(001)-oriented pseudo-scheelite CsO4I surface, 14.4 Å film; HSE06; ionization potential 8.59 eV
Sn2Se3Te (Pmn21), sheet, 2 layers; LDA (remark: doubtful: the gap is so narrow that the bands may be crossed or inverted); theoretical smallest valence-to-conduction band gap at the same k-point 0.021 eV
IrPt (P4/nmm), Ir-site Rh (Rh_Ir), 1 in 16; r²SCAN+SOC; energy of substitution -0.20 eV
Mg4Co (I4/m), Mg-site Li (Li_Mg), 1 in 20; r2SCAN; lattice parameter a 7.638 Å; unit-cell edge length c 3.122 Å; doped-site bond distance d_avg, averaged over the 2 nearest neighbours 2.656 Å; volume change per atom -0.785 %
Mg3MnO4 (I4/mmm), (100) surface, 6.4 Å film; r²SCAN+rVV10 (remark: not the ground state); magnetization M 0.62 Bohr magnetons per atom
Sr5CaAs4P2 (Amm2); BEEF-vdW (remark: doubtful: it includes the strain energy of another functional's geometry); ΔE_f -1.09 eV per atom
Sc2Ti2BiSb (I4mm), neutral antisite Sb on the Ti sublattice (Sb_Ti), 30-atom cell, from the pure elements; WC (remark: doubtful: it includes the strain energy of another functional's geometry); ΔE_f 0.50 eV
Li2TlAsSe4 (I-42m); PBEsol; hole eff. mass (directional harmonic avg.) 0.417 m₀; G_VRH 12.48 GPa; VRH Young's modulus 32.45 GPa; C11 53.45 GPa; C12 30.07 GPa; C13 16.53 GPa